Simulation summary

With PBEsol, we obtain for a tetragonal TaWMo(100) slab (I4mm) (slab thickness = 9.5 Å) a vacuum work function of 4.28 eV.
With r2SCAN, we obtain for neutral Ir on the Mo site (Ir(Mo)) in monoclinic Ti₂MoIrSi₄ (Pm) (32-atom simulation cell, with respect to the elemental phases) an E_form of -0.51 eV.